DFT results

When trigonal Sc2Ge2O5 [P-3m1] is calculated with rev-vdW-DF2, the volume is 13 Å^3/atom.
When monoclinic Ba2PbSnO6 [C2/m] is calculated with DFT-PBE (remark: doubtful), the direction-averaged hole mass mh (harmonic mean) is 1.750 m₀.
When diamond (carbon) is calculated with DFT-PBE (remark: without LO-TO splitting), the highest Γ-point phonon frequency is 1289 cm⁻¹. In experiments on it, the highest zone-centre phonon is 1332 cm⁻¹ (diamond, single crystal, Raman).
When tetragonal Pb3S2Se [I4/mmm] (under biaxial strain of -1% in the (001) plane) is calculated with PET-OMat-S (machine-learned potential), the lowest optical phonon frequency at Γ (imaginary shown as negative) is 14.24 cm⁻¹.
We ran GFN1-xTB (tight binding) on cubic ordered Zn0.5Cd0.5Ga2O4 [F-43m] (under biaxial strain of -4.5% in the (001) plane, other dimensions fixed) and found that its ΔE vs. the undeformed cell is 31.41 meV atom⁻¹ and its mean biaxial stress (tension positive) is -10.42 GPa.
When orthorhombic FeCo2Pt [Pmmm] is calculated with AM05, the total magnetic moment per atom is 1.5 Bohr magnetons per atom.
When rhombohedral TiNbC2 [R-3m] is calculated with DFT-PBEsol, the volume is 10 Å^3/atom.
We ran DFT-PBE on orthorhombic BC2O [P2221] (with the lattice vectors of BC2N) and found that its DOS(EF) is 0.220 states/eV per atom.
We ran DFT-PBE on tetragonal InYAl2N4 [P-42m] and found that its volumetric mass density is 4.776 g/cm^3, its mean NN distance is 2.013 angstrom, its unit-cell edge length a is 4.715 angstrom, its unit cell dimension c is 4.905 angstrom and its average distance from the Y site to its 4 nearest neighbors is 2.216 angstrom.
When tetragonal Pd6GeSi5 [P4mm] is calculated with SevenNet-l3i5 (machine-learned potential), the B0 is 132 GPa.
When LaIr3Ge2 [P6/mmm] (+1.5% uniaxial strain along [1-100]) is calculated with DFT-r2SCAN (remark: without LO-TO splitting), the highest Γ-point phonon frequency is 267 cm⁻¹.
We ran DFT-PBE on a 2D sheet of CuO (copper(II) oxide) and found that its mean NN distance is 1.951 angstrom, its thickness between the outermost atoms is 0.504 angstrom, its unit-cell edge length a is 3.869 angstrom and its average distance from the Cu site to its 4 nearest neighbors is 1.951 angstrom.